Computed values

Within DFT-HSE06, a vacant W site (Va_W) in δ-WO3 (Wyckoff position 2i (0.25, 0.53, 0.72)) (remark: further charges may be stable) is found to have a trap level Et − Ev (2−/6−) of 2.49 eV and a trap depth Ec − Et (2−/6−) of 0.48 eV.

Within r2SCAN+rVV10 with HSE06 band edges, a substitutional F impurity at the O site (F_O) in monoclinic C6H6AgNO3S in P2_1/c, #14 (position 4e, fractional coordinates 0.11, 0.5, 0.76, with the crystal's decomposition phases as atomic reservoirs) is found to have a defect formation energy at mid-gap of 1.61 eV.

Within r2SCAN with HSE06 band edges, a substitutional La impurity at the Ba site (La_Ba) in rhombohedral Ba3SrZn2W2O12 in R3m, #160 (Wyck. 3a, frac. coords. 0 0 0.5) (remark: further charges may be stable) is found to have a trap level Et − Ev (+/0) of 3.83 eV and a trap depth Ec − Et (+/0) of 0.66 eV.

Within DFT-r2SCAN, a (210) slab of orthorhombic ErPdP in Pnma, #62 (P termination above Er) is found to have a P surface-atom displacement along the outward normal, referenced to the slab center of 0.01 Å.

A (11-1) slab of monoclinic K3CaHP2O8 in C2/m, #12 (half a plane of K termination above O) was studied in DFT-r2SCAN, where its E_surf equals 0.54 J m-2.

The H interstitial (H_i) in tetragonal Sr2CaBN3 in P4/mmm, #123 was studied in r2SCAN with HSE06 band edges (remark: further charges may be stable), where its trap level Et − Ev (+/−) equals 1.65 eV and its trap depth Ec − Et (+/−) equals 0.05 eV.

Within DFT-r2SCAN, a (101) slab of tetragonal LiPd2Tl in I4/mmm, #139 (half a plane of Li termination above Pd) is found to have a half the trace of the surface stress tensor (tensile positive) of -0.3 N/m.

A (100) slab of monoclinic Mg2Ti3O8 in C2/m, #12 (Mg termination above 4 O, from the bulk band edges) was studied in DFT-HSE06, where its electron affinity equals 2.57 eV.